Calculated properties

Q: What does r²SCAN with HSE06 band edges give for Pb on the Hf site (PbHf) in monoclinic HfO2 (remark: further charges may be stable)?
A: The (0/-2) thermodynamic transition level above the valence band edge is 3.03 eV and the (0/-2) thermodynamic transition level below the conduction band edge is 2.66 eV.

Task: estimate the HSE result for the (0 0 1) surface plane of Gd11Y5O24 [C2, no. 5] (GdO3-terminated, with GdY beneath, from the bulk band edges).
Answer: ionization energy 5.57 eV

Q: What does r²SCAN give for a self-trapped hole in Be4Te3Se [P-4m2, no. 115] (remark: no self-trapped carrier was found)?
A: The polaron self-trapping energy is 0.00 eV.

Task: estimate the r²SCAN+rVV10 with HSE06 band edges result for Ag2SnTe2S [Cmc21].
Answer: p-type Fermi-level pinning energy relative to the valence band maximum -0.17 eV

Q: What does r²SCAN give for the (1 1 0) surface plane of beta-SnB4O7 (O-terminated, with Sn beneath, from the bulk band edges)?
A: The EA is 2.39 eV.

Task: estimate the r²SCAN with HSE06 band edges result for Li on the Zn site (LiZn) in ZnAlON [Pmc2_1, no. 26] (remark: further charges may be stable).
Answer: free-to-bound emission linewidth at 300 K (electron capture in charge state 0) 0.60 eV

Task: estimate the r²SCAN result for the (100) surface of Ti6AuGa [Pm-3] (ending in Ti over Ti2Au and, on the other side, ending in Ti2Ga over Ti).
Answer: average surface energy of the two slab faces 1.98 J/m² and mean tensile surface stress averaged over in-plane directions 1.4 N/m

Task: estimate the r²SCAN result for the (10-10) surface plane of langasite-type Ca3Al3TaSi2O14 (O-terminated, with Ca beneath, from the bulk band edges).
Answer: ionization energy 7.85 eV